| Compound | Symmetry | experiment | Method | Result |
|---|---|---|---|---|
| tetragonal SrMoO4 | - | - | HSE | calculated minimum direct energy gap 5.22 eV |
| BGO (Bi4Ge3O12) | - | band gap = 4.1 eV (eulytite, 298 K, approximate) | HSE | calculated minimum direct energy gap 4.99 eV; calculated energy gap including spin-orbit interaction 4.47 eV |
| Mg2VN3 | Cmc21 | - | HSE | calculated minimum direct energy gap 3.43 eV |
| hexagonal YGaO3 | P63cm | - | HSE | calculated minimum direct energy gap 4.79 eV |
| AgHgSe | C2/m | - | HSE | calculated minimum direct energy gap 1.69 eV; calculated energy gap including spin-orbit interaction 1.13 eV |
| CuCo4GaO8 | No. 216 | - | r²SCAN | calculated minimum direct energy gap 1.21 eV |
| MnGaF5 | No. 15 | - | HSE | calculated minimum direct energy gap 4.86 eV; calculated energy gap including spin-orbit interaction 4.84 eV |
| BaZnO2 | No. 152 | - | HSE | calculated minimum direct energy gap 4.00 eV |
| Cs2CaV2O7 | No. 14 | - | r2SCAN+U | calculated minimum direct energy gap 3.89 eV |
| SiSeS | No. 46 | - | HSE | calculated minimum direct energy gap 3.54 eV |
| TiTaSbO6 | No. 33 | - | r²SCAN | calculated minimum direct energy gap 2.54 eV |
| Ba5Hf4S13 | I4/mmm | - | HSE | calculated minimum direct energy gap 1.77 eV |